DFT results

BiAl₂Rb₂AsH₂ (space group Pm, no. 6), -0.8% [010] uniaxial strain / PET-MAD-S 1.6+D3(BJ) (machine-learned potential) / total energy per atom referenced to zero strain: 0.315 meV per atom / applied uniaxial stress (σ > 0 for tension): -0.482 GPa